DFT results

At the r2SCAN+rVV10 level, the reaction O-H* + RuO4 → O-RuO3(OH)* at a full inhibitor layer of 2,2,6,6-tetramethyl-3,5-heptanedione (enol) (bound by Hthd + OH* → C11H19O2* + H2O; 1.4 per nm²) on OH-terminated amorphous SiO2 (4.1 OH nm⁻²) (slab cell with a surface area of 1.45 nm²) (remark: one patch of a glass that a learned potential made; the reference layer relaxed to a lower form; the slab has a lower form) shows a reacting H-O distance at the transition state (shorter of two) of 1.10 Å, a reacting H-O distance at the transition state (longer of two) of 1.37 Å and a reacting Ru-O distance at the transition state of 2.24 Å.